1. Tl3V2Br9 in P63/mmc: r2SCAN+U+rVV10 electrons per atom (filled shells, Tl 6s) 2.0, band centre from the valence band top (filled shells, Tl 6s) -3.87 eV, electrons per atom (filled shells, Tl 6p) 0.8, electrons per atom (filled shells, V 3d) 3.5, band centre from the valence band top (filled shells, V 3d) -1.83 eV, electrons per atom (filled shells, Br 4p) 5.4